DFT results

At the HSE level, B on Mg's site in MgO (Fm-3m) (neutral, 1 unpaired electron, B relaxed off the site) shows a distance from B to O (the 3 nearest O among the neighbors of B and of its starting site) of 1.54 Å, a stretching force constant between B and O (the 3 nearest O among the neighbors of B and of its starting site) of 7.1 eV/Å², a distance from B to O (the 4th to 6th nearest O among the neighbors of B and of its starting site) of 2.74 Å and a stretching force constant between B and O (the 4th to 6th nearest O among the neighbors of B and of its starting site) of -0.1 eV/Å².